DFT results

| Crystal | Space group | Case | Functional | Remark | Result |
|---|---|---|---|---|---|
| the reaction NH3* + I* → NH2* + HI* on N/Ti-terminated TiN(100) | - | - | harmonic transition-state theory on RPBE//rev-vdW-DF2 | a lower minimum lies just before the saddle | log10 of the forward rate constant in s⁻¹ at 200 °C, per site at unit coverages -6.8; log10 of the forward rate constant in s⁻¹ at 300 °C, per site at unit coverages -3.3; log10 of the forward rate constant in s⁻¹ at 400 °C, per site at unit coverages -0.8 |
| amorphous Hf$_2$Si$_2$O$_5$N$_2$ network | - | reaction Si-N + H2O → Si-OH + H-N of one molecule with one Si-N bond, attack on Si bonded to 3 O and 1 N, at one 1.69 Å bond chosen for a low-energy TS, the leaving N linked to 1 Si and 3 Hf with angles of 95°, 97° and 138° to that bond | transition-state theory on r²SCAN+rVV10 | not checked against measurements; a learned potential made the glass; other bonds change too; the search is unsure in glasses with a metal; the attacked bond doesn't fully break; no tunnelling or back reaction | common logarithm of the rate per bond in s⁻¹ at sorption equilibrium with 1 bar of gas at 400 °C 4.7; common logarithm of the rate per bond in s⁻¹ at sorption equilibrium with 1 bar of gas at 900 °C 4.9 |
| reaction HCOOH* → HCO* + OH* on Ru(0001) precovered with 1.3 PhEt per nm² | - | 1.59 nm² cell, PhEt: ethylbenzene | optB88-vdW//rev-vdW-DF2 | the same calculation in rev-vdW-DF2 missed its lab check on clean surfaces' barriers; the clean surface's cell may differ in width | ΔE$_{TS}$ relative to the clean surface (gas-phase reference for both) 0.00 eV |
| amorphous SiO2 with 4.1 OH per nm² | - | reaction O-H* + MoOCl4 → O-MoOCl3* + HCl at a full inhibitor layer of ethanol (bound by EtOH + OH* → C2H5O* + H2O; 3.4 per nm²), less one molecule per cell,, 1.45 nm² cell, gas at 10 Pa | transition-state theory on rev-vdW-DF2//r²SCAN+rVV10 | not checked against measurements; an unconfirmed saddle; one patch of a glass that a learned potential made; the separated products may be too high; the slab has a lower form; with estimated vibrations | base-10 logarithm of the per-site net rate in s⁻¹ at 250 °C, assuming no competing reactions -0.1; base-10 logarithm of the per-site net rate in s⁻¹ at 400 °C, assuming no competing reactions -0.3; base-10 logarithm of the per-site net rate in s⁻¹ at 550 °C, assuming no competing reactions -0.4 |
| dissociative (e,2e) reaction of gas-phase GaI leading to I⁺ and atomic Ga | - | - | PBE0-D3(BJ)//ωB97X-D3(BJ) | not checked against measurements | thermochemical threshold E$_{th}$(0 K) 13.85 eV |
| non-crystalline HfO$_2$ with 6.7 surface OH groups per square nanometer | - | reaction O-H* + Hf(MeCp)2Me2 → O-Hf(MeCp)2Me* + CH4 (Hf(MeCp)2Me2 = dimethylbis(methylcyclopentadienyl)hafnium) at a full inhibitor layer of (dimethylamino)trimethylsilane (bound by SiMe3(NMe2) + H* → SiC3H9* + C2H7N; 2.5 per nm²), 1.19 nm² surface unit cell, gas-phase pressure of 10 Pa | transition-state theory on optB88-vdW//r²SCAN+rVV10 | not checked against measurements; a surface atom is drawn up, over an unknown barrier; an unconfirmed saddle; one patch of a glass that a learned potential made; with estimated vibrations | Arrhenius parameter E$_a$ for the rate constant from the adsorbed state at 250 °C 2.18 eV; common logarithm of the forward reaction rate coefficient (per second, from the adsorbed state) at 250 °C -9.7; log10 of the backward rate constant (s⁻¹) at 250 °C -16.2; log10 of the reactive sticking probability at 250 °C -19.4 |
| LuIrGe | Pnma | r2SCAN cell and atomic positions, with c > a > b | HSE06 + Boltzmann transport with a constant relaxation time | the same calculation in r2SCAN missed its lab check on Hall coefficients for a constant mean free path; the mean Hall coefficient's sign depends on the scattering that is assumed | normal Hall coefficient at 295 K (low field along a, negative for n-type conduction) 20.6 ×10⁻¹⁰ m³/C; ordinary Hall coefficient for B ∥ b and ω$_{cτ}$ ≪ 1 at 295 K (R$_H$ < 0 for electrons) 12.1 ×10⁻¹⁰ m³/C; R$_H$ (ordinary, B → 0, B ∥ c, T = 295 K, negative if electron-like) 0.339 ×10⁻¹⁰ m³/C; ordinary Hall effect (OHE) coefficient averaged over orientations at 295 K (weak field, negative for electrons) 11.0 ×10⁻¹⁰ m³/C |
| CH$_3$CH(CH$_3$)NC(CH$_3$)NC(CH$_3$)$_2$O/Cu(111) adsorption system | - | - | rev-vdW-DF2 | - | d$_{min}$(N–Cu), adsorbate N to surface Cu 1.96 Å; d$_{min}$(O–Cu), adsorbate O to surface Cu 1.98 Å; r$_{max}$(C–C), adsorbate-internal bonds 1.53 Å; maximum C-N bond length within the adsorbate 1.49 Å; intra-adsorbate C–O bond length 1.43 Å |